- H-capped Si(111) with H bonded 1:1 to the top-layer Si atoms, C atom (in C5H3F6O2; bonded to 2 C and O) of reacted hexafluoroacetylacetone (enol) (turned into C5H3F6O2 (with H from the slab, on Si)), adsorbed at an areal density of 0.87/nm²: PBEsol ΔSCF on r2SCAN+rVV10 geometries (remark: its lab check passed, but had no case like this; other products may be lower) C 1s XPS binding energy referred to the vacuum level of the surface before adsorption and calibrated to a single measured peak 291.59 eV
- Pt (Fm-3m), F migration by the interstitial mechanism, under 1 bar each of HF and H2, as if the solution stayed dilute and no compound formed: r2SCAN+rVV10 + harmonic transition-state theory on rescaled r2SCAN geometries and vibrations (remark: not checked against measurements; run without spin, though r2SCAN would give the crystal moments) log10 permeability in atoms/(m·s) at 100 °C -60.4, log10 permeability in atoms/(m·s) at 400 °C -25.3, log10 permeability in atoms/(m·s) at 800 °C -9.0
- clean RuAl(110), C atom (in CH3; bonded to 3 H, and to 2 Ru and Al of the surface) of reacted SiMe3(OMe) (split into C3H9OSi (on Al and Ru) and CH3 (on Al and Ru)), adsorbed at an areal density of 1.00/nm²: RPBE ΔSCF on r2SCAN+rVV10 geometries (remark: not checked against measurements; other products may be lower) core-level C 1s binding-energy shift (relative to C bonded to 3 H and O in gaseous SiMe3(OMe), after adding the adsorbate-free surface's work function) -3.22 eV
- diamond-cubic germanium, substitutional Co, ground-state structure at each charge state q: DD-r2SCAN transition level ε(-/2-) measured from the VBM 0.32 eV, pressure coefficient of the (-1/-2) charge transition level with respect to the valence band edge 19 meV/GPa, pressure coefficient of E_C − ε(-1/-2) 29 meV/GPa [lab value: Ge (Fd-3m): defect level above the valence band = 0.25 eV (for Co, double acceptor, first ionization)]